## PbTi3O7 (P21/m), (010) surface
DFT-r2SCAN results
surface energy: 0.8 J/m2

## CuReO4 (P2/c), (120) surface
r²SCAN+U+rVV10 results
surface energy: 0.5 J/m2

## Ba3GeO5 (I4/mcm), (112) surface
DFT-r2SCAN results
surface energy: 0.8 J/m2

## Cu$_{2}$HgSiTe$_{2}$S$_{2}$ (C2, No. 5), (101) facet
DFT-r2SCAN results
surface energy: 0.3 J/m2

## Fr (Im-3m), (110) surface
r²SCAN+rVV10 results
surface energy: 0.1 J/m2

## Sc$_{2}$TaS$_{6}$ (P$\bar{3}$1m, No. 162), (133) facet
r²SCAN+D4 results
surface energy: 0.3 J/m2

## BaUO$_{4}$ (Pbcm, No. 57), (010) facet
r²SCAN+rVV10 results
surface energy: 1.0 J/m2

## Ta$_{29}$AsN$_{50}$ (Amm2, No. 38), (010) facet
DFT-r2SCAN results
surface energy: 1.4 J/m2